## amorphous MoO₃ surface (4.1 OH nm⁻²) representing the native oxide on Mo relative to the amorphous HfO₂ surface (6.7 OH nm⁻²), initial uptake of MoO2Cl2 after the inhibitor 3-hexyne (100 Pa; a layer with a one-molecule gap in each cell wherever it stays), p_precursor = 10 Pa
transition-state theory on r2SCAN+rVV10 (no better than guessing on published processes) results
remark: this method missed its lab check on sticking probabilities; first steps on ideal surfaces, not a film's selectivity; one patch of a glass that a learned potential made; the limits are for a further step that takes 1 s or no time; this approach missed its lab check on selectivity; uptake on oxidised Mo is rough
log₁₀ of uptake rate on oxidized Mo over HfO₂ (lower limit, 550 °C): -5.1
upper limit of log10 of the uptake rate on oxidized Mo over that on HfO₂ at 550 °C: -2.1